First-principles data

A neutral Sb-on-In antisite in InAlPSb in Pmc21 (32-atom cell) was studied in DFT (r2SCAN), where its average outward displacement of the defect's nearest neighbors equals 0.134 angstrom and its maximum host-atom displacement Δr_max equals 0.275 angstrom.

P-site Sn (Sn_P) in BaSiP₂O₈ in C2/m (site fraction 1/8) was studied in PBEsol+D3(BJ) (remark: doubtful: it includes the strain energy of another functional's geometry), where its substitution energy equals 7.00 eV.

Within DFT-PBEsol, the (001) surface of Co2PdNi2 in I4/mmm (8.8 Å film) is found to have an E_surf of 2.49 J/m^2.

Within N12, a (010) slab of Pd₄Ni₂Ge₂Si in Amm2 (5.4 Å slab) is found to have a work function Φ of 4.27 eV.

Within HISS+SOC, Ti₃Nb₃GeSi₂ in P6̄2m is found to have a calculated band-gap energy of 0.00 eV.

A neutral Al vacancy in TiPdZnAl in F-43m (32-atom cell, from the pure elements) was studied in DFT-PBEsol, where its energy of formation equals 1.32 eV.

Within DFT (r2SCAN), a substitutional Mn dopant (Mn_Ge) (site 1 of 2) in germanium in P4₃2₁2 (site fraction 1/48) is found to have a substitution energy of 1.34 eV.

Nb5Ru in Cmmm was studied in LAK (remark: doubtful: it includes the strain energy of another functional's geometry), where its formation enthalpy equals -0.13 eV atom⁻¹.

As-site Bi (Bi_As) in Pd₇ZnAs₂Te₂ in I4/mmm (site fraction 1/4) was studied in r²SCAN+rVV10+SOC, where its density of states within about 0.4 eV of the Fermi energy equals 0.406 states/eV per atom.

Within hybrid DFT (HSE06), a (100) slab of Sc₂Pt₂Ga in Immm (4.2 Å slab) is found to have a work function Φ of 3.91 eV.

Within DFT (r2SCAN), a substitutional Pb dopant (Pb_W) (12-fold site) in tungsten in Pm3̄n (site fraction 1/32) is found to have a density of states within about 0.4 eV of the Fermi energy of 0.520 states/eV per atom.

A (010) slab of PbCd₂Se₃ in C2/c (18.5 Å slab) was studied in DFT (r2SCAN), where its E_surf equals 0.36 J/m^2.

Within DFT-PBEsol, Sr2RuCuO6 in R3 is found to have a density of 6.069 g/cm³, an average nearest-neighbor distance ⟨d_NN⟩ of 2.037 angstrom, an a-axis length of 5.565 angstrom, a c-axis length of 13.34 angstrom and an average nearest-neighbor distance around Sr (CN = 6) of 2.570 angstrom.

A (112̄0) slab of Ag₂GaAl₄ in R3̄m (6.0 Å slab) was studied in MS-PBEl, where its density of states within about 0.2 eV of the Fermi energy equals 0.303 states/eV per atom.

Within r²SCAN+D3(BJ), S-site I (I_S) in orthorhombic silicon disulfide in Ibam (site fraction 1/24) is found to have a substitution energy of 2.28 eV.

Nb₂PtGa₃ in P6₃/mmc was studied in DFT-PBEsol, where its formation enthalpy equals -0.54 eV atom⁻¹.